1. Si(110), with one H on each top Si atom versus amorphous HfO2 with 6.7 OH per nm², initial uptake of MoO2Cl2 after the inhibitor butanethiol (100 Pa; a full layer wherever it stays), precursor at 10 Pa: transition-state theory on r²SCAN+rVV10 (no better than guessing on published processes) (remark: this method missed its lab check on sticking probabilities; first steps on ideal surfaces, not a film's selectivity; one patch of a glass that a learned potential made; the limits are for a further step that takes 1 s or no time; this approach missed its lab check on selectivity; uptake on H-terminated Si(110) is rough) lower limit of log10 of the uptake rate on H-terminated Si(110) over that on HfO2 (250 °C) -10.5, upper limit of log10 of the uptake rate on H-terminated Si(110) over that on HfO2 (250 °C) -7